When Pd₂Ni₃ (I4/mmm) is calculated with DFT (PBE), the lattice constant a is 2.679 Å and the lattice constant c is 17.82 Å. We ran DFT (PBEsol) on GeSiN₂O (P2₁) and found that its volume is 12.9 Å³ per atom. When the (001) surface of TiRuSi (Pnma) (7.2 Å film) is calculated with DFT (PBE), the surface energy is 2.42 J/m². When the (001) face of ordered Ge₀.₅Si₀.₅O₂ (P2₁) (7.1 Å film) is calculated with DFT (PBE), the electron affinity is 5.35 eV. We ran DFT (PBEsol) on the (001) face of WMo₂ (Fmmm) (13.3 Å film) and found that its density of states within about 0.2 eV of the Fermi level is 0.764 states/eV per atom. When the (001) face of PdTe₂ (palladium ditelluride) (Pa3̄) (10.0 Å film) is calculated with DFT (PBE), the mean distance to the nearest neighbour is 2.726 Å, the distance between the film's outermost nuclei is 8.535 Å and the shortest distance between two atoms is 2.709 Å. We ran SevenNet-0 (machine-learned potential) on Ba₄TiFeTa₂O₁₂ (I4/mmm) and found that its bulk modulus is 134 GPa. We ran DFT (PBE) on the (110) face of K₂NaCl₃ (I4/mmm) (6.2 Å film) and found that its electron affinity is 1.48 eV. We ran DFT (PBE) on a neutral vacancy in α-tin (Fd3̄m) (32-atom cell) and found that its density of states within about 0.4 eV of the Fermi level is 0.351 states/eV per atom. When the (11-20) surface of Sn2GeSi (R3m) (6.4 Å film, hydrogen-capped) is calculated with DFT-LDA, the electron affinity is 3.44 eV. We ran DFT-LDA on a thin (111)-oriented layer of Al₃Co (about 11 Å thick, with In for the outermost Al) and found that its work function is 3.95 eV. We ran PET-OMAD-S (machine-learned potential) on the (110) face of TaRu₂Al (P4/mmm) (4.4 Å film) and found that its surface energy is 2.46 J/m². When ordered PdGe₀.₅Si₀.₅ (Pmn2₁) is calculated with DFT (PBE), the density of states within about 0.4 eV of the Fermi level is 0.291 states/eV per atom. We ran r2SCAN meta-GGA on Si incorporated on the B sublattice (site 1 of 4) in ordered Al₀.₅Ga₀.₅B₂N₃ (Pm) (1 in 8) and found that its lattice constant a is 4.849 Å, its lattice constant b is 2.803 Å, its lattice constant c is 6.914 Å, its mean distance from the doped site to its 4 nearest neighbours is 1.780 Å and its change in volume per atom is 4.086 %. When Cu substituting for Co (next to 3 Co, 4 Fe and 5 Ni) in Fe3Co4Ni5 (Pm) (1 in 8) is calculated with DFT (PBEsol), the density of states within about 0.4 eV of the Fermi level is 0.859 states/eV per atom, the spin polarisation near the Fermi level is -46.21 %, the net spin moment of the cell is 32.97 μB and the largest spin moment on one atom is 2.693 μB. We ran SevenNet-l3i5 (machine-learned potential) on a neutral Mg vacancy (site 2 of 2) in MgZn3O4 (P3m1) (48-atom cell, from the pure elements) and found that its defect formation energy is 7.78 eV. When BiSbAs₂O₁₀ (P1̄) is calculated with DFT (PBEsol), the volume is 14.6 Å³ per atom. When a two-dimensional (2D) nanosheet of ordered W₀.₂₅Mo₀.₇₅O₃ (Cm) (1 layer) is calculated with DFT (PBE) (remark: doubtful), the electron affinity is 7.43 eV. When YPt2Si2 (P4/nmm) is calculated with PET-MAD-S 1.6 (machine-learned potential), the energy of formation is -1.16 eV per atom. When WGe (P2₁3) is calculated with DFT (PBE), the density of states within about 0.2 eV of the Fermi level is 0.638 states/eV per atom. We ran PBE+D3 on a two-dimensional (2D) nanosheet of ordered GaSe₀.₅S₀.₅ and found that its electron affinity is 4.02 eV. We ran PET-OMat-S (machine-learned potential) on PtPdSi₂ (Pmn2₁) and found that its volume is 15.2 Å³ per atom. When Li₄MgBi₃ (I4/mmm) is calculated with PET-OMat-S (machine-learned potential), the bulk modulus is 34 GPa. We ran r2SCAN meta-GGA on the (110) surface of zinc-blende InSb (F-43m) (18.2 Å film) and found that its surface energy is 0.44 J/m².